DFT results

PBEsol predicts that Ca2Cd3ZnO6 (C2) has a ΔE_f of -1.6 eV per atom.
PBEsol predicts that MoRu3 (P63/mmc) has a ΔE_f of -0.1 eV per atom.
MACE-MPA-0 (machine-learned potential) predicts that SnZr2Mg (I4/mmm) has a ΔE_f of -0.3 eV per atom.
optB86b-vdW gives RuTiBaAs2 (I-4m2) (remark: doubtful: it includes the strain energy of another functional's geometry) a ΔE_f of -0.9 eV per atom.